Calculated properties

When an interface-adjacent O vacancy for o-HfO2(100) on a-SiO2 (0.6 Å into the amorphous SiO2 from interface 1, total charge 0, reaction: among the atoms of the O vacancy + H2, a step that breaks Hf-H, Hf-H and Si-H and forms Hf-H, Hf-H and Si-H) is calculated with r2SCAN (remark: one path at one site in one model; a more direct path may be much lower; only H's modes are counted; not checked against measurements), the vibrational zero-point term in the forward activation barrier for ¹H is -0.048 eV, the zero-point energy correction to the forward activation energy, with deuterium is -0.034 eV, the zero-point correction to the reverse barrier with hydrogen is -0.048 eV, the ZPE correction to the reverse activation energy (D) is -0.034 eV, the ZPE(final state) − ZPE(initial state), H isotope is 0.000 eV and the ΔE_ZPE (reaction, D) is 0.000 eV.
We ran r2SCAN on an O vacancy near the interface of Al2SiO5 on GaN(0001) (3.0 Å into the amorphous Al2SiO5 from interface 1, the Ga face, (0001), of GaN against Al2SiO5, total charge 0, reaction: the O vacancy + H2 → 2 H on its cations) (remark: one path at one site in one model; may include a change elsewhere in the stack; only H's modes are counted; not checked against measurements) and found that its vibrational zero-point term in the forward activation barrier for ¹H is -0.010 eV, its zero-point energy correction to the forward activation energy, with deuterium is -0.007 eV, its zero-point correction to the reverse barrier with hydrogen is -0.059 eV, its ZPE correction to the reverse activation energy (D) is -0.042 eV, its ZPE(final state) − ZPE(initial state), H isotope is 0.049 eV and its ΔE_ZPE (reaction, D) is 0.035 eV.
When a silicon dangling bond with back bonds to two oxygen atoms and one silicon atom near the interface of SiO2 with Si0.75Ge0.25(110) strained to match the silicon lattice (1.4 Å into the amorphous SiO2 from interface 1, total charge -1, reaction: Si-H → H in one of that atom's back bonds) is calculated with r2SCAN (remark: one path at one site in one model; the bonds that change differ from those named; an end point may not be fully relaxed; the reactants have a lower arrangement; only H's modes are counted; the same calculation in HSE06 missed its lab check), the vibrational zero-point term in the forward activation barrier for ¹H is -0.062 eV, the zero-point energy correction to the forward activation energy, with deuterium is -0.044 eV, the zero-point correction to the reverse barrier with hydrogen is -0.060 eV, the ZPE correction to the reverse activation energy (D) is -0.042 eV, the ZPE(final state) − ZPE(initial state), H isotope is -0.002 eV and the ΔE_ZPE (reaction, D) is -0.002 eV.
We ran r2SCAN on a Si dangling bond backed by two O and one Si near the SiO2/Si(111) interface (1.4 Å into the amorphous SiO2 from interface 1, total charge 0, reaction: Si• + H2O → Si-OH + H) (remark: one path at one site in one model; the bonds that change differ from those named; the released atom ends up bonded, not free; an end point may not be fully relaxed; only one step of a longer route, starting from an intermediate; the reactants have a lower arrangement; only H's modes are counted; not checked against measurements) and found that its vibrational zero-point term in the forward activation barrier for ¹H is -0.211 eV, its zero-point energy correction to the forward activation energy, with deuterium is -0.149 eV, its zero-point correction to the reverse barrier with hydrogen is -0.114 eV, its ZPE correction to the reverse activation energy (D) is -0.081 eV, its ZPE(final state) − ZPE(initial state), H isotope is -0.097 eV and its ΔE_ZPE (reaction, D) is -0.069 eV.
We ran r2SCAN on regular Ga–O bond, near-interface, Al2O3 on Al0.25Ga0.75N(0001) (0.1 Å into the amorphous Al2O3 from interface 1, the Ga face, (0001), of Al0.25Ga0.75N against Al2O3, total charge 0, reaction: Ga-O + H2 → Ga-H + H-O) (remark: one path at one site in one model; only H's modes are counted; not checked against measurements) and found that its vibrational zero-point term in the forward activation barrier for ¹H is 0.008 eV, its zero-point energy correction to the forward activation energy, with deuterium is 0.006 eV, its zero-point correction to the reverse barrier with hydrogen is -0.013 eV, its ZPE correction to the reverse activation energy (D) is -0.009 eV, its ZPE(final state) − ZPE(initial state), H isotope is 0.021 eV and its ΔE_ZPE (reaction, D) is 0.015 eV.
We ran r2SCAN on V_O near the amorphous-Al2O3/ZnO(11-20) interface (5.5 Å into the ZnO from interface 1, total charge +2, reaction: H in the O vacancy + H on a nearby anion → the vacancy + H2) (remark: one path at one site in one model; the reactants have a lower arrangement; only H's modes are counted; not checked against measurements) and found that its vibrational zero-point term in the forward activation barrier for ¹H is -0.135 eV, its zero-point energy correction to the forward activation energy, with deuterium is -0.095 eV, its zero-point correction to the reverse barrier with hydrogen is -0.013 eV, its ZPE correction to the reverse activation energy (D) is -0.010 eV, its ZPE(final state) − ZPE(initial state), H isotope is -0.122 eV and its ΔE_ZPE (reaction, D) is -0.086 eV.
We ran r2SCAN on Si dangling bond with two Si and one O back bonds near the Si(001)/HfSiO4 interface (0.6 Å into the Si from interface 2, the lower (001) face of Si against HfSiO4, total charge 0, reaction: Si-F + H2O → Si-OH + HF) (remark: one path at one site in one model; only H's modes are counted, with one too many at the saddle; not checked against measurements) and found that its vibrational zero-point term in the forward activation barrier for ¹H is -0.098 eV, its zero-point energy correction to the forward activation energy, with deuterium is -0.069 eV, its zero-point correction to the reverse barrier with hydrogen is -0.058 eV, its ZPE correction to the reverse activation energy (D) is -0.041 eV, its ZPE(final state) − ZPE(initial state), H isotope is -0.040 eV and its ΔE_ZPE (reaction, D) is -0.028 eV.